SSiTe in P2₁/c / HSE06 with spin-orbit coupling / Eg,dir − Eg (HSE06+SOC): 0.09 eV / decrease in the HSE06 bandgap on including SOC: 0.04 eV
lead(IV) sulfide in Pa-3 / HSE06 with spin-orbit coupling / Eg,dir − Eg (HSE06+SOC): 0.00 eV / decrease in the HSE06 bandgap on including SOC: 0.42 eV
AsCuSe₂ in Pnma / HSE06 with spin-orbit coupling / Eg,dir − Eg (HSE06+SOC): 0.01 eV / decrease in the HSE06 bandgap on including SOC: 0.04 eV
Bi₃I₆Te₂Tl in P-1 / HSE06 with spin-orbit coupling / Eg,dir − Eg (HSE06+SOC): 0.12 eV / decrease in the HSE06 bandgap on including SOC: 1.04 eV
CdI2-type silicon disulfide in P-3m1 / HSE06 with spin-orbit coupling / Eg,dir − Eg (HSE06+SOC): 0.63 eV / decrease in the HSE06 bandgap on including SOC: 0.00 eV
CaO₅Tl₈ in R-3m / HSE06 with spin-orbit coupling / Eg,dir − Eg (HSE06+SOC): 0.00 eV / decrease in the HSE06 bandgap on including SOC: 0.10 eV
silicon diselenide in I-42d / HSE06 with spin-orbit coupling / Eg,dir − Eg (HSE06+SOC): 0.14 eV / decrease in the HSE06 bandgap on including SOC: 0.07 eV
AsSbSe₃ in P3m1 / HSE06 with spin-orbit coupling / Eg,dir − Eg (HSE06+SOC): 0.01 eV / decrease in the HSE06 bandgap on including SOC: 0.12 eV